Simulation summary

Crystal & Space group & System & lab value & Functional & Remark & m$_e$* [m_0] \\
\hline
wurtzite GaP & P63mc & -0.75% biaxial strain in the (0001) plane & unstrained GaP (zincblende, F-43m): electron mass = 0.35 m_e (X minimum) & r²SCAN & - & 0.31 \\
orthorhombic magnesium thallium aluminum chloride (Mg$_2$TlAlCl$_8$) & Cmmm, orthorhombic & at 1 gigapascals & - & PBE+D3 & - & 0.57 \\
14H-SiC & P3m1, trigonal & -1.6% [1$\bar{1}$00] uniaxial strain & unstrained SiC (alpha, wurtzite, P63mc): electron mass = 0.6 m_e (300 K) & r²SCAN & - & 0.46 \\
monoclinic GeSiO$_4$ & C2, monoclinic & -0.5% [001] uniaxial strain & - & PBE+D3(BJ) & - & 0.65 \\
rhombohedral gallium aluminum oxide (GaAl$_3$O$_6$) & R3, rhombohedral & - & - & r²SCAN & - & 0.39 \\
Ba3SrTa2O9 & P-3m1 & - & - & LDA & - & 0.66 \\
hexagonal sodium strontium tin oxide (Na$_2$SrSnO$_4$) & P$\bar{6}$m2, hexagonal & -1.6% [0001] uniaxial strain & - & GLLB-SC & - & 0.62 \\
trigonal ZrHf$_2$S$_4$Se$_2$ & P3m1, trigonal & biaxial ε$_∥$ = +0.5%, (0001) plane & - & r2SCAN+rVV10 & - & 0.58 \\
trigonal indium gallium aluminum nitride (In$_2$Ga$_3$AlN$_6$) & P3m1, trigonal & - & - & PBE+D3 & - & 0.10 \\
rhombohedral GeBi$_2$SeTe$_3$ & R3m, rhombohedral & - & - & r²SCAN & - & 0.17 \\
orthorhombic HgZn$_3$Se$_2$Te$_2$ & Pmm2, orthorhombic & +0.5% [100] uniaxial strain & - & WC & doubtful: the gap is so narrow that the bands may be inverted & 0.04 \\
trigonal Sr$_3$SiSe & P3m1, trigonal & - & - & PBEsol & - & 0.34 \\